DFT results

r2SCAN+D3(BJ) predicts that Al5P4Sb in Cm (remark: doubtful) has a mean electron mass of 0.32 electron masses.

DFT-r2SCAN gives orthorhombic Al5Sb3Se3 in Pmm2, #25 a lowest optical phonon at the zone centre (negative if imaginary) of 44.82 cm⁻¹, a mean lattice thermal conductivity at 300 K of 10.86 W/(m K) and a mean lattice thermal conductivity at 300 K with a single isotope of each element of 11.26 W/(m K).

DFT-HSE06 gives rhombohedral YTlSe2 in R-3m, #166 a calculated band gap of 1.83 eV.

DFT-r2SCAN predicts that rhombohedral LiLaS2 in R3m, #160 has a hole mass (harmonic mean over directions) of 0.868 m_e.

AM05 predicts that tetragonal LaCd2SnGe in I4mm, #107 has a volume of 24.2 Å³ per atom.

rev-vdW-DF2 gives monoclinic HfZrCo2Zn in C2, #5 a density of states within about 0.4 eV of the Fermi level of 0.886 states/eV per atom.

SevenNet-l3i5 (machine-learned potential) predicts that tetragonal VNbCN in I41md, #109 has a lowest optical phonon at the zone centre (negative if imaginary) of 77.44 cm⁻¹.

DFT (LDA) gives cubic MgCu3B in Pm-3m, #221 (with the lattice vectors of MgNi3B) a density of states within about 0.2 eV of the Fermi level of 0.296 states/eV per atom.

PBEsol+DMFT predicts that tetragonal ordered SrMnSn0.75Ge0.25 in I4mm, #107 (remark: not the ground state) has a largest lasting moment of a d shell in the paramagnet of 3.502 μB and a largest instantaneous moment of a d shell of 3.641 μB.

DFT-HSE06 gives cubic Co3NiFe4 in Im-3m, #229 a calculated band gap of 0.00 eV.

DFT-r2SCAN gives L21 TiCu2In an energy of formation of -0.16 eV per atom.

r2SCAN+D4 gives tetragonal ordered Ga0.75Al0.25P in I-42m, #121 a volume of 20.1 Å³ per atom.